{"formula": "HfTi2MoSi8", "sg": "Pm", "xc": "rVV10", "DOS near EF (about ±0.4 eV) [states/eV per atom]": 0.436}
{"formula": "CaHgOS", "sg": "P63mc", "case": "+0.8% biaxial strain in the (0001) plane", "xc": "SevenNet-0 (machine-learned potential)", "V/N [A^3/atom]": 20.7}
{"formula": "CoNiSi4", "sg": "R-3m", "case": "-1.5% [0001] uniaxial strain", "xc": "DFT (PBEsol)", "V/N [A^3/atom]": 12.6}
{"formula": "SiWO5", "sg": "I4mm", "xc": "DFT (PBE)", "remark": "doubtful", "electron effective mass [mₑ]": 1.11}
{"formula": "paraelectric LiNbO3", "xc": "HSE06@PBE", "calculated band-gap energy [eV]": 4.46, "expt.": "LiNbO3 (R3c): optical gap = 3.72 eV (single crystal, undoped)"}
{"formula": "MnZnTi2O6", "sg": "R3", "xc": "DFT (PBE)", "net spin moment [μB/atom]": 0.50}
{"formula": "ordered Al0.8In0.2N", "sg": "R-3m", "xc": "MACE-MPA-0 (machine-learned potential)", "c44 [GPa]": 139.4, "VRH Poisson's ratio": 0.225, "longitudinal sound velocity vl (polycrystalline) [km/s]": 9.055, "vt (polycrystal) [km/s]": 5.397, "Debye temperature from elastic wave velocities [K]": 845.4}
{"formula": "ordered Ga0.5Al0.5N", "sg": "P3m1", "case": "ordered, space group P3m1, 12% unlike pairs", "xc": "PET-MAD-S 1.6 (machine-learned potential)", "ΔE relative to the P3m1 ordered structure (25% unlike pairs) [meV per atom]": 0.282}
{"formula": "Ba2ZrTe4", "sg": "I4/mmm", "case": "-1.6% biaxial strain in the (001) plane", "xc": "DFT (PBE)", "V/N [A^3/atom]": 38.8}
{"formula": "Si2GeN4", "sg": "P2_1/m", "case": "+2% [100] uniaxial strain", "xc": "PET-OMat-S (machine-learned potential)", "V/N [A^3/atom]": 11.4}
{"formula": "MgCd2O3", "sg": "P-3m1", "case": "biaxially strained by -1% in the (0001) plane", "xc": "revPBE", "calculated band-gap energy [eV]": 0.64}
{"formula": "InAl6PAs6", "sg": "Imm2", "xc": "DFT (PBE)", "ρ_calc [g/cm³]": 3.757, "mean nearest-neighbour distance [Å]": 2.479, "cell length a [Å]": 4.074, "b [Å]": 4.074, "c-axis lattice parameter [Å]": 40.33, "mean distance d_avg of the 4 nearest atoms from the In site [Å]": 2.630}
{"formula": "In2Ga3AlP6", "sg": "Cm", "case": "+1.5% uniaxial strain along [010]", "xc": "PBE0@PBE", "calculated band-gap energy [eV]": 2.60}
{"formula": "CdMnCl4", "case": "atomically thin sheet, uniaxial strain of +1% in the sheet plane, transverse to the shortest primitive vector", "xc": "DFT (PBEsol)", "net spin moment [μB/atom]": 0.83}
{"formula": "FeCo2Ni", "sg": "P4/mmm", "case": "using the FePt2Ni cell parameters", "xc": "DFT (PBE)", "remark": "doubtful", "DOS near EF (about ±0.2 eV) [states/eV per atom]": 1.200}
{"formula": "TaSi4C3Ge2", "sg": "P3m1", "xc": "DFT (r2SCAN)", "remark": "doubtful: it includes the strain energy of another functional's geometry", "formation energy per atom [eV per atom]": 0.12}